Simulation summary

[DFT-HSE06] interstitial H at the In0.5Ga0.5P/GaAs(001) interface, 1.56×10¹⁴ per cm²: interstitial energy in the GaAs interior with respect to the main interface site = 0.20 eV, ΔE (interface interstitial minus main interface site) = 0.00 eV, interstitial energy in the In0.5Ga0.5P interior with respect to the main interface site = -0.09 eV
[DFT-HSE06] NiSi2(001)/Si(001) interface with Sb substituted for Si, 1.69×10¹⁴ per cm² (remark: the Fermi level reaches a band edge; an idealized interface; the same calculation in r2SCAN failed its lab check): ΔΦBn (doped − undoped) = -0.36 eV
[r2SCAN+rVV10 with HSE06 band edges] I4/mmm Y2BiO2(001) on Fd-3m MgRh2O4(100) (remark: this method failed a lab check: a barrier's change between two metals on one substrate): Schottky barrier height for electrons = 1.80 eV, Schottky barrier height for holes = 1.32 eV
[a dielectric-dependent hybrid + SOC] LaGaO3/SrxPb1−xTiO3 (x = 0.5) heterostructure (substrate: KTaO3(001)): band offset VBM(LaGaO3) − VBM(Sr0.5Pb0.5TiO3) = -1.021 eV, calculated band gap of LaGaO3 = 5.462 eV, calculated band gap of Sr0.5Pb0.5TiO3 = 2.618 eV
[r2SCAN with hybrid band edges] amorphous Ta0.7Er0.3O2.2 on 4H-SiC (remark: a learned potential made the glass; 4f levels left out): band offset VBM(4H-SiC) − VBM(Ta0.7Er0.3O2.2) = 2.171 eV
[HSE06 + SOC] Si1−xGex (x = 0.25)/Si1−xGex (x = 0.875) heterostructure (substrate: Si0.75Ge0.25(110)): band offset CBM(Si0.125Ge0.875) − CBM(Si0.75Ge0.25) = 0.180 eV, band offset VBM(Si0.75Ge0.25) − VBM(Si0.125Ge0.875) = -0.667 eV, calculated band gap of Si0.75Ge0.25 = 1.035 eV, calculated band gap of Si0.125Ge0.875 = 0.549 eV
[r2SCAN+rVV10] bilayer with GeSe on top of SnSe2 (remark: unreliable, as it has next to no gap): binding energy Eb = 18.55 meV Å⁻², interface spacing = 3.303 angstrom, potential step due to the interface dipole = -0.503 eV
[HSE06 + SOC] InxAl1−xAs (x = 0.625)/InAs heterostructure (substrate: InP(001)): band offset CBM(InAs) − CBM(In0.625Al0.375As) = -0.524 eV, band offset VBM(In0.625Al0.375As) − VBM(InAs) = -0.306 eV, calculated band gap of In0.625Al0.375As = 1.149 eV, calculated band gap of InAs = 0.319 eV
[r2SCAN with HSE06 band edges] Rh/InAs(001) stack (remark: this method failed a lab check: a barrier's change between two contacts on one III–V crystal; this method failed a lab check: a barrier's change between two nitrides or other such compounds on Si or Ge): Schottky barrier height for electrons = -0.30 eV, Schottky barrier height for holes = 0.55 eV
[r2SCAN+rVV10] hexagonal TaSi2(0001)/trigonal GeO2(10-10): d_min (film–substrate) = 1.70 angstrom
[r2SCAN+rVV10] SnO2(110)–In(101) interface: equilibrium interface separation deq = 2.02 angstrom
[r2SCAN with HSE06 band edges] largely disordered PbZr on amorphous Al2O3 (remark: a learned potential made the glass; doubtful): Schottky barrier height for holes = 4.847 eV
[r2SCAN with hybrid band edges] Ta2O5–InGaP2 interface (remark: a learned potential made the glass; this method failed its lab check): band offset CBM(Ta2O5) − CBM(InGaP2) = 1.179 eV, band offset VBM(InGaP2) − VBM(Ta2O5) = 2.759 eV
[r2SCAN with hybrid band edges] amorphous SiO2 on SiGe3 (remark: a learned potential made the glass; this method failed its lab check): band offset CBM(SiO2) − CBM(SiGe3) = 3.938 eV, band offset VBM(SiGe3) − VBM(SiO2) = 5.075 eV
[r2SCAN+rVV10 with HSE06 band edges] tetragonal TaO2(100) on hexagonal ZnS(0001)A [4H polytype] (remark: this method failed a lab check: a barrier's change between two metals on one substrate): Schottky barrier height for electrons = 0.96 eV, Schottky barrier height for holes = 2.48 eV
[r2SCAN with HSE06 band edges] crystalline W3Au on top of ZrO2, interfacial oxygen 4.5 nm⁻² (remark: a learned potential made the glass; doubtful): Schottky barrier height for holes = 3.428 eV